Calculated properties

We ran HSE06 on r²SCAN geometries on an O atom (bonded to 2 Ga and 1 Zn at 1.78 to 1.98 Å) in low-density a-InGaZnO4 (ρ = 4.75 g/cm³) (defect-free, quenched sample 7) (remark: such values missed their lab check; a learned potential made the glass; the sign means little, as η is near 1) and found that its ¹⁷O quadrupolar coupling constant C_Q is -4.76 MHz.